Simulation summary

With r2SCAN ΔSCF on r2SCAN+rVV10 geometries, we obtain for a C atom (in C2H6Al; bonded to 3 H and Al; C-Al 1.98 Å) of the adsorbed product of the step AlMe3 → AlMe2* + Me* on pristine (110) facet of rutile-type TiO2 (adsorbed at an areal density of 0.87/nm²) (remark: its lab check passed, but had no case like this; the product may have lower forms) a core-level C 1s binding energy (from the vacuum level of the adsorbate-free surface, calibrated to one measured line) of 288.71 eV. Calculations on a Cl atom (in Cl3Hf; bonded to Hf, and to In of the surface) of reacted HfCl4 (split into Cl3Hf (on In and O) and Cl (on In)) on bixbyite-phase In2O3(111) after hydroxylation, with 3.4 OH/nm² in bridging positions (adsorbed at an areal density of 0.56/nm²) with HSE06 ΔSCF on r2SCAN+rVV10 geometries (remark: not checked against measurements; other products may be lower) yield a core-level Cl 2p3/2 binding-energy shift (relative to Cl bonded to Hf in gaseous HfCl4) of -3.46 eV. With r2SCAN, we obtain for a Zn atom (bonded to 5 O; 2.60 Å from the defect) at interstitial H (charge -1; as a hydroxyl; nearest metals In at 2.5 Å, In at 2.6 Å, Zn at 2.6 Å, Zn at 2.7 Å and Zn at 2.7 Å) in amorphous phase of In-Ga-Zn-O with 3:1:2 cation stoichiometry (remark: such values missed their lab check; a learned potential made the glass; metals trap two of the electrons, and in HSE06 such forms are almost never as stable as charge +1; includes a lasting rearrangement of the glass) a quadrupole coupling C_Q of ⁶⁷Zn of -12.2 MHz and a field-gradient asymmetry η of 0.38. With PBEsol on r2SCAN geometries, we obtain for niobium diffusion by exchange with a vacancy in TiB2 (P6/mmm) (Ti sublattice, paired with V_Ti, rich limits at the elemental references or the onset of spontaneous vacancy formation, other compounds not considered) (remark: the same calculation in r2SCAN missed its lab check; may not be converged with the cell's size; diffusion in real samples may be far faster) an activation energy of diffusion with equilibrium vacancies (Ti-rich) of 12.82 eV and an activation energy of diffusion with equilibrium vacancies (B-rich) of 9.43 eV. With harmonic transition-state theory on optB88-vdW//rev-vdW-DF2, we obtain for the reaction CH3CH2CH2CH2* → CH3CH2CH2CH* + H* on Rh(100) (remark: the same calculation in rev-vdW-DF2 missed its lab check on barriers) a log10 of the forward rate constant in s⁻¹ (200 °C) of 9.9, a log10 of the forward rate constant in s⁻¹ (300 °C) of 10.5, a log10 of the forward rate constant in s⁻¹ (400 °C) of 10.9 and a log10 of the backward rate constant in s⁻¹ (300 °C, per site at unit coverages) of 8.1. With r2SCAN with HSE06 band edges, we obtain for a sulfur dopant on a germanium site (SGe) in zinc-blende Ge0.5Si0.5 (growth conditions chosen to minimise the dopant's formation energy, chemical potentials of -1.14 eV (S) and 0 eV (Ge) referenced to the elements) (remark: not checked against measurements) a formation energy with Fermi level at valence band top (charge -1) of 4.20 eV and a formation energy with Fermi level at valence band top (charge -2) of 5.63 eV. With PBEsol ΔSCF on r2SCAN+rVV10 geometries, we obtain for a Cl atom (bonded to Ge of the surface; accepting an H bond from O) of reacted HfCl4 (split into Cl3HHfO (with OH from the slab, on O) and Cl (on Ge)) on OH- and H-passivated Ge(100)-2×1 (one of each per dimer, OH lining one side of the row and H the other) (adsorbed at an areal density of 0.78/nm²) (remark: its lab check passed, but had no case like this; other products may be lower) a core-level Cl 2p3/2 binding energy (from the vacuum level of the adsorbate-free surface, calibrated to one measured line) of 203.41 eV. Calculations on Co substituting for Ti at the coincidence interface of C54 TiSi2(001) with Ta-terminated WC-type TaN(0001) (one solute atom per 1.38 nm², matched at 7:19 surface cells, rotated by 4.2°, TaN strained by -1.2% and -1.8%, with a the shortest axis and c the longest) with PBEsol (remark: the same calculation in r2SCAN missed its lab check; an idealized interface, with no sites tried inside the TaN; may depend strongly on the coverage; the fracture surfaces are metastable; the conductor would break within itself first) yield a Rice-Wang change in the work of separation per solute atom (negative if embrittling) (solute on the TiSi2 fracture surface) of -0.63 eV. With rev-vdW-DF2 on r2SCAN+rVV10 geometries, we obtain for Zr single atom on free-standing graphene with a V_C defect whose 3 nearest-neighbour atoms are substituted by N (remark: not checked against measurements; leaving the opening costs more) a barrier to pass through the sheet from its deepest site of 1.90 eV. With LC-ωPBE-D3(BJ)/SMD//B3LYP-D4, we obtain for the process H2O2 + SiF(OH)(OSiH3)2 → SiF(OH)(OOH)(OSiH3) + SiH3(OH) in the aqueous phase (non-ionized species at 1 mol·L⁻¹ in pure water, solvent not modeled explicitly) (remark: checked against only a few measurements) a Gibbs energy of reaction at 25 °C of 39.7 kJ/mol. Calculations on a Si atom (bonded to H and 3 C, and to Hf of the surface) of intact adsorbed SiHMe3 on pristine monoclinic HfO2(001) (adsorbed at an areal density of 0.95/nm²) with r2SCAN on r2SCAN+rVV10 geometries (remark: the surface is metastable, as it has a lower form; at best metastable, as a reacted form is lower) yield a Bader charge of Si (ground state) of 2.75 e, a Bader charge of Si (with the core hole, counting its charge) of 1.80 e and an adsorbate's gain of Bader electrons with the core hole (which overstates the charge transfer) of 0.14. Calculations on BH2OC(CF3)(CHC(CF3)(O))(a) → BHOC(CF3)(CHC(CF3)(O))(a) + H(a) on ruthenium(0001) with r2SCAN+rVV10//rev-vdW-DF2 (remark: the same calculation in rev-vdW-DF2 missed its lab check; a lower, chelated state may have been missed; DFT didn't follow the whole path) yield an activation barrier from the adsorbed reactant of 0.09 eV. With r2SCAN + T-matrix, we obtain for Fe on Zr's site in monoclinic ZrO2 (P21/c) (charge -1, 5 unpaired electrons) (remark: not checked against measurements; the defect's scattering is probably a little low; a charged defect's resonance can depend on the cell's size; leaves out scattering by the defect's spin or reorientation; the host's anharmonic force constants fit less well than usual) a lowest resonant phonon-scattering frequency (sharp or broad, from the scattering phase shifts) of 6.6 THz. With HSE06, we obtain for the complex formed by copper in an interstitial position and a germanium dopant on a silicon site (Cu_{i}–Ge_{Si}) in α-quartz SiO2 (P3221) (charge 0, spin 1/2, about C1 symmetry, nucleus: O with 1 Si at 1.60 Å and 1 Ge at 1.76 Å, 3.75 Å from the atom with the most spin) (remark: this charge is never the stable one) a principal ¹⁷O hyperfine value (smallest in size) of -15.2 MHz, a principal ¹⁷O hyperfine value (middle in size) of -15.4 MHz, a principal ¹⁷O hyperfine value (largest in size) of -26.3 MHz and a core-polarization part of the isotropic ¹⁷O hyperfine coupling of 2.33 MHz. With RPBE, we obtain for magnesium diffusion along the Σ11 (113)[1-10] symmetric tilt grain boundary in face-centered cubic aluminum (remark: the same calculation in r2SCAN missed its lab check) an energy of the substitutional Mg above the most stable state of Mg there of 0.00 eV and an energy of the pair of substitutional Mg and a vacancy on Al sites above the most stable state of Mg there of 0.43 eV. Calculations on a surface Cu atom (bonded to 9 Cu, and to C of the adsorbate; 0.2 Å above the adsorbate-free surface's top heavy atom; one of 2 alike) beside intact adsorbed tricarbonyl(1,3-cyclohexadiene)ruthenium on adsorbate-free Cu (111) facet (adsorbed at an areal density of 1.14/nm²) with r2SCAN on r2SCAN+rVV10 geometries (remark: partly dissociated, with a bond stretched by over 18%; at best metastable, as a reacted form is lower) yield a Bader charge of Cu (ground state) of 0.11 e, a Bader charge of Cu (with the core hole, counting its charge) of 0.58 e and a range of the initial-state Cu 2p3/2 shifts over the like atoms (highest less lowest) of 0.06 eV.